Computed values

With r2SCAN, we obtain for NiAs-type CoSb a density of 9.08 g/cm3 and a DOS at EF of 0.60 per eV per atom. Measurements on it find a density of 8.8 g/cm³.
With r2SCAN, we obtain for Lu2NbO6H in P-1, #2 (spin-paired calculation) a density of 7.60 g/cm3 and a cohesive energy Ec of 6.56 eV atom⁻¹.
Calculations on V4MnO5 in Immm, #71 with r²SCAN+U yield a density of 5.47 g/cm3 and a ΔE vs. competing phases of 33 meV per atom.
Calculations on SnNb2Te4 in P21/c with r²SCAN+rVV10 yield a density of 6.91 g/cm3, a ΔE vs. competing phases of -40 meV per atom, a cohesive energy Ec of 4.38 eV atom⁻¹ and a DOS at EF of 0.03 per eV per atom.
With r2SCAN, we obtain for Pr2SiO4(CN2) in P-1 a density of 5.05 g/cm3 and a ΔE vs. competing phases of -27 meV per atom.
Calculations on Hg3SO4 in P-1, #2 with r²SCAN+D4 yield a density of 8.07 g/cm3 and a ΔE vs. competing phases of 16 meV per atom.
With r²SCAN+rVV10, we obtain for NbFeO4 in I4_1md, #109 a density of 5.35 g/cm3, a ΔE vs. competing phases of 31 meV per atom and a cohesive energy Ec of 6.25 eV atom⁻¹.
Calculations on MgLa3 in Fm-3m, #225 with PBE yield a density of 5.36 g/cm3, a cohesive energy Ec of 3.50 eV atom⁻¹ and a DOS at EF of 1.79 per eV per atom.
Calculations on KF3 in Im-3 (no spin) with PBE yield a density of 1.78 g/cm3, a cohesive energy Ec of 2.24 eV atom⁻¹ and a DOS at EF of 3.29 per eV per atom.
With r2SCAN, we obtain for GdFe4Si4 in P4/nmm a density of 7.00 g/cm3, a ΔE vs. competing phases of 20 meV per atom, a cohesive energy Ec of 5.00 eV atom⁻¹ and a DOS at EF of 0.51 per eV per atom.
Calculations on Ag4Cs3C16Cl7 in Pm, #6 with r²SCAN+rVV10 yield a density of 4.01 g/cm3, a ΔE vs. competing phases of 43 meV per atom, a cohesive energy Ec of 5.53 eV atom⁻¹ and a DOS at EF of 0.00 per eV per atom.
Calculations on K2Na3LiBi2 in Pn-3m with PBE yield a density of 3.94 g/cm3, a ΔE vs. competing phases of 32 meV per atom, a cohesive energy Ec of 1.85 eV atom⁻¹ and a DOS at EF of 0.002 per eV per atom.
With r2SCAN, we obtain for scheelite LuLiF4 a density of 6.20 g/cm3 and a ΔE vs. competing phases of -21 meV per atom. In the lab, it shows a density of 6.186 g/cm³ (scheelite, 300 K).
With r²SCAN+rVV10, we obtain for EuLiF3 in R-3c, #167 a density of 6.41 g/cm3, a ΔE vs. competing phases of 18 meV per atom and a cohesive energy Ec of 5.08 eV atom⁻¹.
Calculations on AuTlTe in Pmma, #51 with r²SCAN+rVV10 yield a density of 9.68 g/cm3, a cohesive energy Ec of 3.10 eV atom⁻¹ and a DOS at EF of 0.07 per eV per atom.
With r2SCAN, we obtain for Cu2LaBa2TlO7 in Pmm2, #25 a density of 7.33 g/cm3, a ΔE vs. competing phases of -23 meV per atom and a cohesive energy Ec of 4.95 eV atom⁻¹.
With r²SCAN+rVV10, we obtain for CuCsCl3 in P-3, #147 a density of 2.06 g/cm3, a ΔE vs. competing phases of 131 meV per atom and a cohesive energy Ec of 3.12 eV atom⁻¹.
With r2SCAN, we obtain for SrCu2Sn2 in C2/m a density of 6.72 g/cm3, a ΔE vs. competing phases of -2 meV per atom, a cohesive energy Ec of 3.60 eV atom⁻¹ and a DOS at EF of 0.37 per eV per atom.
With PBE, we obtain for half-Heusler CoTiSb in F-43m, #216 a density of 7.42 g/cm3, a ΔE vs. competing phases of -301 meV per atom and a cohesive energy Ec of 4.99 eV atom⁻¹.
With r2SCAN, we obtain for Na3PO4 in Pmn2_1, #31 a density of 2.51 g/cm3, a ΔE vs. competing phases of 13 meV per atom and a cohesive energy Ec of 4.60 eV atom⁻¹. As measured, Na3PO4 (P-421c) has a cohesive energy of 3550.7 kJ/mol (298 K).
With r2SCAN, we obtain for SnTaCs3As4 in Cmc2_1, #36 a density of 4.57 g/cm3, a ΔE vs. competing phases of 54 meV per atom and a cohesive energy Ec of 3.29 eV atom⁻¹.
Calculations on Ta3CeN5 in Cmcm, #63 with PBE yield a density of 11.74 g/cm3, a ΔE vs. competing phases of 32 meV per atom, a cohesive energy Ec of 7.32 eV atom⁻¹ and a DOS at EF of 0.57 per eV per atom.
Calculations on FeCoCsO4 in I-4, #82 with r²SCAN+U yield a density of 3.72 g/cm3 and a ΔE vs. competing phases of 68 meV per atom.
Calculations on Pt6Si2B in P-62m with r2SCAN yield a density of 16.62 g/cm3, a ΔE vs. competing phases of 198 meV per atom, a cohesive energy Ec of 5.92 eV atom⁻¹ and a DOS at EF of 0.39 per eV per atom.
With PBE, we obtain for SnUP2 in P4/nmm, #129 a density of 7.76 g/cm3, a ΔE vs. competing phases of 246 meV per atom, a cohesive energy Ec of 4.48 eV atom⁻¹ and a DOS at EF of 1.69 per eV per atom.
Calculations on NiCoSi in Pnma, #62 with r2SCAN yield a density of 7.68 g/cm3, a ΔE vs. competing phases of 16 meV per atom, a cohesive energy Ec of 5.09 eV atom⁻¹ and a DOS at EF of 0.43 per eV per atom.
With r²SCAN+rVV10, we obtain for TcCsBr3 in P6_3/mmc, #194 a density of 5.39 g/cm3, a ΔE vs. competing phases of 255 meV per atom, a cohesive energy Ec of 3.35 eV atom⁻¹ and a DOS at EF of 0.55 per eV per atom.
With r²SCAN+rVV10, we obtain for PtIBr in Cm, #8 a density of 7.32 g/cm3, a ΔE vs. competing phases of 74 meV per atom and a cohesive energy Ec of 3.18 eV atom⁻¹.
Calculations on MnCsSiO4 in R-3m, #166 with r²SCAN+U yield a density of 3.57 g/cm3, a ΔE vs. competing phases of 164 meV per atom and a DOS at EF of 0.26 per eV per atom.
With r2SCAN, we obtain for NiReAs2 in P2_1/m, #11 (spin-paired calculation) a density of 11.10 g/cm3, a cohesive energy Ec of 4.59 eV atom⁻¹ and a DOS at EF of 0.368 per eV per atom.
With r²SCAN+U, we obtain for Co2RbF6 in F-43m, #216 a density of 4.17 g/cm3.
With r²SCAN+rVV10, we obtain for Cl6O4F8 in P-1, #2 a density of 2.27 g/cm3, a ΔE vs. competing phases of 15 meV per atom and a cohesive energy Ec of 1.94 eV atom⁻¹.